At the ωB97M-V//ωB97X-D3(BJ) level, gaseous PbMe (name: methyllead) shows a Pb 6p share of the orbital emptied by vertical ionization of 95 % and a root-mean-square radius of the orbital emptied by vertical ionization of 1.9 Å.
At the ωB97M-V//ωB97X-D3(BJ) level, gaseous PbF (name: lead monofluoride) shows a Pb 6p share of the orbital emptied by vertical ionization of 92 %, a F 2p share of the orbital emptied by vertical ionization of 4 %, a share of the orbital emptied by vertical ionization that lies outside the free atoms' occupied shells of 4 % and a root-mean-square radius of the orbital emptied by vertical ionization of 1.9 Å.